DFT results

Compound	Symmetry	Case	Theory	Remark	Result
amorphous InGaZnO_x (In/Ga/Zn molar ratio 4/1/1)	-	In atom (bonded to 5 O and 1 H; to 5 O without the defect; 2.07 Å from the defect) at an O vacancy holding one H (charge -1; as H on metal; the missing O was bonded to 3 In and 1 Zn; nearest metals Zn at 1.6 Å, In at 2.1 Å, In at 2.2 Å, In at 3.6 Å and In at 3.7 Å)	HSE06 on r²SCAN geometries	such values missed their lab check, which had only other elements; a learned potential made the glass; it may ionize in a larger cell; metals trap two of the electrons, and in HSE06 such forms are almost never as stable as charge +1; includes a lasting rearrangement of the glass	C_Q(¹¹⁵In) 243 MHz
H-terminated Si(111) (one H per surface Si atom)	-	etch step (*Si)3Si• + BCl3(g) → (*Si)3SiCl + BCl2(g) (the dangling bond taking Cl from BCl3), 1.15 nm² cell	rev-vdW-DF2//r²SCAN+rVV10	not checked against measurements	reaction energy ΔEr (free reactants → free products) 0.80 eV; energy of the adsorbed products relative to the separated reactants 0.56 eV; desorption energy E_des of the volatile product 0.24 eV
the gas-phase dissociation [GaI3]2 → GaI3 + GaI3	-	-	ωB97M-V//ωB97X-D3(BJ)	not checked against measurements	0 K bond dissociation energy 0.80 eV
nonpolar orthorhombic Pbcn polymorph of HfO2	-	clamped to the polar phase's (111) plane at +3% biaxial strain, in its own lowest orientation	r²SCAN+rVV10	not checked against measurements	relative energy (polar Pca2_1 film = 0) 26.5 meV per formula unit
non-crystalline SiO2 carrying 4.1 OH per nm² of surface	-	Si atom (in SiH2; bonded to 2 H, and to O and Si of the surface) of reacted SiH2 (inserted into a surface Si-O bond), coverage 0.69 per nm²	r²SCAN on r²SCAN+rVV10 geometries	one small patch, and a learned potential made the glass; the surface is metastable, as it has a lower form; other products may be lower	Bader effective charge of silicon in the ground state 2.15 e; net Bader charge of the core-ionized silicon atom, core-hole charge included 1.27 e; gain in QTAIM electron population of the adsorbate due to the core hole (exaggerates the charge transfer) 1.01
β-gallia	C2/m	C replacing Ga, on the 4i site with 4 O neighbours at a mean 1.85 Å	DD-RSH-CAM	this method missed its lab check	most positive stable charge 1 e; lowest stable charge state q 0.00 e
(0001) surface of β-Si3N4 with NH2 and NH coverages of 6.0 and 6.0 nm⁻²	-	Cl atom (in Cl4H5HfN3Ta; bonded to Ta; Cl-Ta 2.42 Å; one of 3 alike) of the adsorbed product of the step Hf-N-H* + TaCl5 → Hf-N-TaCl4* + HCl (earlier: HfCl4 binds at N-H and loses Cl as HCl, then NH3 replaces the grafted group's Cl with NH2, releasing HCl (three times)), coverage 0.67 per nm²	HSE06 ΔSCF on r²SCAN+rVV10 geometries	its lab check passed, but had no case like this; the product may have lower forms	Cl 2p3/2 BE (vs. E_vac of the adsorbate-free surface, one-point calibration to experiment) 201.97 eV
tungsten monocarbide	P-6m2	freestanding [2-1-10]-oriented nanowire, 0.6 nm in diameter,, 8 atoms per repeat, as W4C4, 300 K, current along the wire, by projection on atomic spheres	r2SCAN	-	ballistic conductance fraction at undercoordinated sites 99.0 %
InGaZnO4 in the amorphous phase	-	H atom (neighbours Ga at 1.68 Å (which has 4 O), In at 2.07 Å (5 O); nearest O at 2.48 and 2.50 Å) at an O vacancy holding two H (charge +2; as one H on metal and a hydroxyl; the missing O was bonded to 2 In, 1 Ga and 1 Zn; nearest metals Ga at 2.0 Å, In at 2.2 Å, Zn at 2.5 Å, In at 2.5 Å and Zn at 3.2 Å)	r2SCAN	such values missed their lab check, which had only other elements; a learned potential made the glass	²H quadrupolar coupling constant (C_Q) 0.046 MHz; asymmetry parameter η of the electric field gradient tensor 0.63
amorphous InGaO_x (In/Ga = 1/2)	-	Ga atom (bonded to 5 O at 1.84 to 2.13 Å), defect-free, quenched sample 1	LAK on r²SCAN geometries	such values missed their lab check; a learned potential made the glass	NQCC C_Q for Ga-71 -16.5 MHz
CH2CC* + O* -> CHCC* + OH* on Ru (10-15)	-	-	r²SCAN+rVV10//rev-vdW-DF2	the same calculation in rev-vdW-DF2 missed its lab check; a much lower path may exist	energy barrier measured from the isolated adsorbed reactants 1.99 eV
the reaction MoF* → Mo* + F* on Mo(111)	-	-	optB88-vdW//rev-vdW-DF2	this method puts whole depositions too far uphill	energy of reaction with all species adsorbed separately 0.27 eV
the gas-phase reaction AlMe2Cl → AlMe2 + Cl	-	-	ωB97M-V//PBE0-D3(BJ) in PySCF	not checked against measurements	BDE at 298 K 522.2 kJ/mol
gas-phase abstraction Ru(EtCp)2 + CH3 → Ru(cyclo[C(CH2CH2)CHCHCHCH])(EtCp) + CH4	-	-	ωB97M-V//ωB97X-D3(BJ)	this method missed its lab check on transition metals' reaction enthalpies	298 K reaction enthalpy -17.5 kJ/mol; Gibbs free energy change for the reaction at 100 °C and 1 bar -18.4 kJ/mol; Gibbs free energy change for the reaction at 200 °C and 1 bar -18.9 kJ/mol; Gibbs free energy change for the reaction at 300 °C and 1 bar -19.4 kJ/mol; Gibbs free energy change for the reaction at 400 °C and 1 bar -19.9 kJ/mol
the reaction cyclo[C(CHC)CCHCHCH]* + O* → cyclo[C(CHC)CCCHCH]* + OH* on Ir(111)	-	-	optB88-vdW//rev-vdW-DF2	not checked against measurements	energy of reaction with all species adsorbed separately 0.57 eV
wurtzite gallium mononitride	-	Ge replacing N, net spin 2 μB at charge +1 and 1 μB at charge 0	HISS	the carrier changes its orbital on the way; such barriers missed their lab check, and real ones can be far lower	electron capture barrier from Marcus theory (initial charge state +1) 1.37 eV; Marcus barrier for hole capture in charge state 0 0.44 eV
the aqueous cleavage of the Si-O bond of Si(OH)3-OHf(OH)3 (a cluster model of a silicate of Hf) by acid hydrolysis with H3O⁺	-	3 further explicit waters, etchant at 1 mol/L, associative path	LC-ωPBE-D3(BJ)/SMD//B3LYP-D4	this method missed its lab check; includes the metal's uptake of water; the metal may hold too few waters; forms with a further bridge, which can be much lower, were left out	G_rel of the reactant complex (RC) at 25 °C, with the infinitely separated reactants set to zero -52.6 kJ/mol; free energy of the Si–O bond-forming transition state TS1 relative to the isolated reactants at 25 °C 20.1 kJ/mol; Gibbs energy change from the separated reactants to the first intermediate (adduct) at 25 °C 9.9 kJ/mol; relative free energy of the second transition structure (H transfer) at 25 °C, with the sum of the isolated reactants set to zero 7.9 kJ/mol; Gibbs energy ΔG of the 2nd intermediate (addition complex) relative to the infinitely separated reactants at 25 °C -4.0 kJ/mol; free energy of the third transition state (Si-O bond breaking) with respect to the isolated reactants at 25 °C 11.6 kJ/mol
hydroxylated α-Al2O3(0001), with 15.3 bridging OH per nm²	-	band of the bend of OH bonded to two Al (the lower in wavenumber of 2 such; one mode per cell) at the reacting site before the step O-H* + SiH3(NSi2H6) → O-SiH3* + disilazane, 1.4 nm² cell	PBEsol	not checked against measurements; less sure, as it couples to atoms that were held	IIR per cell (E ⊥ surface) 6.1 km/mol
an extra Cu atom in amorphous La2Si2O7	-	charge 0, mean over cells' lowest sites	DD-PBE0 on r²SCAN geometries	not checked against measurements; a learned potential made the glass; charge or spin leaves the guest in some cells	solution energy relative to an isolated Cu atom -0.62 eV
H-covered AlN(0001) surface	-	reaction GaH(g) + H* → GaH2* (insertion in a surface bond) at a surface Al atom, H on three top atoms in four, 1.00 nm² cell	transition-state theory on HSE06-D3(BJ)//r²SCAN+rVV10	not checked against measurements	log10 of the rate constant in s⁻¹ from the adsorbed state at 1100 °C 8.4; log10 of the rate constant in s⁻¹ from the adsorbed state at 1350 °C 9.2; log10 of the rate constant in s⁻¹ from the adsorbed state at 1600 °C 9.7
cleavage of hydrogen from surface-bound CH2NH2, with CHNH2 and H both staying adsorbed, on tetragonal MoSi2(112) terminated by silicon	-	-	RPBE//rev-vdW-DF2	not checked against measurements; the surface itself rearranges	energy of reaction with all species adsorbed separately 0.39 eV
bare TiN(100) slab	-	reaction Mo(NMe2)4 → C8H23MoN4* + H* (by C-H scission, on the surface's metal atoms; Mo(NMe2)4 = tetrakis(dimethylamido)molybdenum) at a full inhibitor layer of acetic acid (bound by AcOH → C2H3O2* + ½ H2; 5.6 per nm²), 1.78 nm² cell, gas at 10 Pa	transition-state theory on r²SCAN+rVV10	not checked against measurements; from a constrained structure, not a true saddle; its electronic state is in doubt; the final products' energy is unknown; with estimated vibrations	log10 of the net rate per site in s⁻¹ at 150 °C, for this reaction in the absence of competing ones -40.2; log10 of the net rate per site in s⁻¹ at 250 °C, for this reaction in the absence of competing ones -33.8; log10 of the net rate per site in s⁻¹ at 350 °C, for this reaction in the absence of competing ones -29.5
bare RuAl(110)	-	etch step CCl4(g) → CCl3 (on 1 Ru) + Cl (on 1 Ru), where the CCl3 is held only through its Cl, with no bond from its C to the surface (CCl4 breaking its C-Cl bond), 1.00 nm² cell	r²SCAN+rVV10	not checked against measurements; r2SCAN+rVV10's magnetism here may be an artefact	energy of adsorption before the reaction step (negative if bound) -1.44 eV
amorphous InGaZnO_x (In/Ga/Zn molar ratio 1/1/4)	-	Zn atom (bonded to 5 O; to 4 O without the defect; 3.66 Å from the defect) at an O vacancy holding one H (charge -1; as H on metal; the missing O was bonded to 1 Ga and 3 Zn; nearest metals Ga at 1.7 Å, Zn at 2.0 Å, Zn at 2.5 Å, Zn at 2.6 Å and Zn at 3.3 Å)	HSE06 on r²SCAN geometries	such values missed their lab check; a learned potential made the glass; it may ionize in a larger cell; metals trap two of the electrons, and in HSE06 such forms are almost never as stable as charge +1; includes a lasting rearrangement of the glass	C_Q(⁶⁷Zn) 16.6 MHz
calcium difluoride(1 1 0)	Fm-3m	fluorite-type structure, 15.4 Å slab, relaxed in the 1×1 cell, cut between atomic planes 1.92 Å apart, with Ca and F outermost on both sides, for the F atom 1.95 Å below the outermost atom	r2SCAN	-	atomic displacement along the outward surface normal from the bulk-truncated position -0.02 Å; displacement parallel to the surface from the ideal bulk site 0.01 Å; partial charge from Bader analysis -0.84 e; shortest fluorine-calcium distance 2.245 Å
SrTiO3 glass	-	reaction Ti-O + H2O → Ti-OH + H-O of one molecule with one Ti-O bond, at one 1.87 Å bond picked as typical, with the attacked Ti bonded to 4 O, and the leaving O to 2 Ti and 2 Sr at angles of 89°, 91° and 136° to the bond	r²SCAN+rVV10	a learned potential made the glass; other bonds change too	ZPVE contribution to the reactant-complex energy (w.r.t. the infinitely separated molecule and glass) 0.09 eV; ZPE-corrected minus uncorrected reaction energy (both measured from the free gas and the empty glass) 0.11 eV
N_O with added F near the a-Al2O3/a-InGaZnO4 interface	-	0.2 Å into the amorphous InGaZnO4 from interface 1	HSE06	one site in one model; its depth differs with its charge	total spin moment in charge state +3 1 μB; Hirshfeld spin on the main spin-bearing atom, N, q = +3 0.53 μB
gas-phase elimination of an atomic oxygen anion from WO2Cl2⁻ to leave WOCl2	-	-	ωB97M-V//ωB97X-D3(BJ)	not checked against measurements; a ground state's spin is unsure	dissociation energy at 0 K 7.69 eV
cubic Y2O3	Ia-3	S on O's site, with the pure elements as reservoirs	HSE06	not checked against measurements	formation energy ΔEf with the Fermi level at the center of the bandgap 3.74 eV; favoured charge state with the Fermi energy at the middle of the band gap 0.00 e; defect formation energy of the +4 charge state for EF at the valence band edge -1.80 eV; defect formation energy of the +2 charge state for EF at the valence band edge 0.28 eV; defect formation energy of the 0 charge state for EF at the valence band edge 3.74 eV
gas-phase dissociative ionization e⁻ + GaCl2(OMe) → GaCl2⁺ + OCH3 + 2 e⁻	-	-	B2GP-PLYP-D3(BJ)//ωB97X-D3(BJ)	not checked against measurements	thermodynamic threshold (T = 0 K) 11.81 eV
gaseous Si(tBu)F3	-	name: (tert-butyl)trifluorosilane	PBE0-D3(BJ)//ωB97X-D3(BJ)	not checked against measurements	IE_v 10.70 eV; IP_ad 9.67 eV
an SnS-type monolayer of GeS	-	at -4% biaxial strain, relaxed from a polar start	r²SCAN+rVV10	not checked against measurements	valence band maximum relative to the vacuum above (at 0.78 of the way from Γ to X) -5.119 eV; zone-center conduction-band minimum (CBM) measured from the upper-surface vacuum level -3.644 eV